DFT results

r2SCAN+rVV10 run on a-Al₂O₃ with a surface OH coverage of 7.2 per nm², HfI4 adsorbed, supercell area of 1.11 nm² (remark: includes a surface proton's move; one patch of a glass that a learned potential made; the slab has a lower form) finished: shift in the slab cell's dipole moment caused by adsorption (positive end towards vacuum counted as positive) = -0.98 e Å, ΔE_ZPE of adsorption = 0.04 eV, harmonic-limit adsorption entropy at 250 °C, 1 bar = -212 J/(mol K)
r2SCAN+rVV10 run on TiN(111) with a full monolayer of O at the next-layer N lattice sites and 1/3 ML H bonded to O, TiCl4 adsorbed, supercell area of 0.93 nm² finished: shift in the slab cell's dipole moment caused by adsorption (positive end towards vacuum counted as positive) = -1.09 e Å, adsorption-induced work function change = 2.11 eV, ΔE_ZPE of adsorption = -0.02 eV, harmonic-limit adsorption entropy at 250 °C, 1 bar = -186 J/(mol K)
r2SCAN+rVV10 run on amorphous Si3N4 with 4.3 NH2 and 4.3 NH per nm², (cyclopentadienyl)tris(dimethylamido)zirconium adsorbed, 1.16 nm² cell (remark: one patch of a glass that a learned potential made; the slab has a lower form) finished: shift in the slab cell's dipole moment caused by adsorption (positive end towards vacuum counted as positive) = 0.01 e Å, ΔE_ZPE of adsorption = 0.05 eV, harmonic-limit adsorption entropy at 250 °C, 1 bar = -213 J/(mol K)
r2SCAN+rVV10 run on bare W(110), bis(2,4-dimethylpentadienyl)ruthenium adsorbed, 1.13 nm² cell (remark: crowded by its periodic images; the adsorbed molecule has a nearly broken bond) finished: shift in the slab cell's dipole moment caused by adsorption (positive end towards vacuum counted as positive) = 1.11 e Å, adsorption-induced work function change = -1.79 eV, ΔE_ZPE of adsorption = -0.41 eV, harmonic-limit adsorption entropy at 250 °C, 1 bar = -214 J/(mol K)
r2SCAN+rVV10 run on methylated amorphous SiO2 (a model of SiOCH), with 2.8 Si-CH3 and 1.4 OH per nm², (ethylcyclopentadienyl)(pyrrolyl)ruthenium adsorbed, 1.45 nm² cell (remark: one patch of a glass that a learned potential made; the slab may have a lower form) finished: shift in the slab cell's dipole moment caused by adsorption (positive end towards vacuum counted as positive) = 0.27 e Å, ΔE_ZPE of adsorption = 0.04 eV, harmonic-limit adsorption entropy at 250 °C, 1 bar = -200 J/(mol K)
r2SCAN+rVV10 run on bare Cu(100) slab, (dimethylamino)trimethylsilane adsorbed, supercell area of 1.01 nm² finished: shift in the slab cell's dipole moment caused by adsorption (positive end towards vacuum counted as positive) = 0.68 e Å, adsorption-induced work function change = -1.23 eV, ΔE_ZPE of adsorption = -0.01 eV, harmonic-limit adsorption entropy at 250 °C, 1 bar = -188 J/(mol K)
r2SCAN+rVV10 run on AlN(0001) surface terminated by NH₂ on three quarters of the top Al and by NH₃ on the remaining quarter, trimethoxy(propyl)silane adsorbed, supercell area of 1.00 nm² (remark: the polar slab has an unscreened field) finished: shift in the slab cell's dipole moment caused by adsorption (positive end towards vacuum counted as positive) = 0.09 e Å, ΔE_ZPE of adsorption = 0.02 eV, harmonic-limit adsorption entropy at 250 °C, 1 bar = -195 J/(mol K)
r2SCAN+rVV10 run on a-HfO₂ with a surface OH coverage of 6.7 per nm², isopropanol adsorbed, supercell area of 1.19 nm² (remark: one patch of a glass that a learned potential made) finished: shift in the slab cell's dipole moment caused by adsorption (positive end towards vacuum counted as positive) = 0.10 e Å, ΔE_ZPE of adsorption = 0.05 eV, harmonic-limit adsorption entropy at 250 °C, 1 bar = -173 J/(mol K)